Calculated properties

Within r2SCAN, SnNi2S3 [#164] is found to have a total magnetic moment per atom of 0.00 μB/atom.
Within r2SCAN+U, Cr2(PO4)3 [P21/c] is found to have a total magnetic moment per atom of 0.18 μB/atom.
Ru5Ta4Sc [#123] was studied in r2SCAN, where its total magnetic moment per atom equals 0.14 μB/atom.
AgYbSe2 [#19] was studied in r2SCAN+rVV10, where its total magnetic moment per atom equals 0.00 μB/atom.
Within r2SCAN+rVV10, Tl2Sc2US6 [C2/m] is found to have a total magnetic moment per atom of 0.00 μB/atom.
Cr13Mo3 [#38] was studied in r2SCAN, where its total magnetic moment per atom equals 0.01 μB/atom.
Within r2SCAN, NiMgN [#123] is found to have a total magnetic moment per atom of 0.00 μB/atom.
Fe2MgGdO6 [#1] was studied in r2SCAN+U, where its total magnetic moment per atom equals 0.30 μB/atom.
ScTa2Fe3 [P4/mmm] was studied in r2SCAN, where its total magnetic moment per atom equals 0.00 μB/atom.
CrMo2V [#216] was studied in r2SCAN, where its total magnetic moment per atom equals 0.13 μB/atom.
Within r2SCAN, GaAu5Eu [#119] is found to have a total magnetic moment per atom of 0.99 μB/atom.
Within r2SCAN, Ni12Fe3Nb [#123] is found to have a total magnetic moment per atom of 0.00 μB/atom.